Q: What does rev-vdW-DF2//r2SCAN+rVV10 give for MoCl5 adsorbed on a full inhibitor layer of benzaldehyde (bound by benzaldehyde → C7H5O* + ½ H2; 2.0 per nm²) on clean W(110) (1.48 nm² cell) (remark: not checked against measurements)?
A: The energy of molecular adsorption, with negative values meaning bound is -1.79 eV.

Q: What does r2SCAN+rVV10 give for a surface Si atom (bonded to H and 2 Si, and to C of the adsorbate; 1.4 Å below the adsorbate-free surface's top heavy atom) beside reacted hexafluoroacetylacetone (enol) (inserted into a surface Si-Si bond) on (OH + H)/Si(100)-(2×1) (one pair per dimer, all OH on one side of the row) (coverage 0.85 per nm²) (remark: other products may be lower)?
A: The interatomic distance between bonded Si and H atoms is 1.49 Å, the length of the Si–Si bond is 2.36 Å and the surface–adsorbate Si–C bond length is 1.97 Å.

Q: What does r²SCAN give for decohesion at a (111) layer of calcium atoms substituting for aluminum in Al [No. 225] (3.63 Ca per nm² or 1 per 4 primitive cells of the plane, neutral cell, cut between atomic planes 2.30 Å apart)?
A: The unrelaxed E_sep (opening δ = 2.2 Å) is 1.491 J/m^2 and the rigid separation energy in the large-separation limit is 1.680 J/m^2.

Q: What does LAK on r2SCAN geometries give for a Ga atom (bonded to 4 O; 3.81 Å from the defect) at interstitial H (charge -1; as H on metal; nearest metals Ga at 1.6 Å, In at 2.9 Å, Zn at 2.9 Å, In at 3.1 Å and Zn at 3.1 Å) in amorphous InGaZnO4 of low density (4.75 g/cm³) (remark: such values missed their lab check; a learned potential made the glass; the structure isn't a minimum in HSE06; usually not the lowest form at this charge; includes a lasting rearrangement of the glass)?
A: The NQCC C_Q for Ga-71 is -17.3 MHz.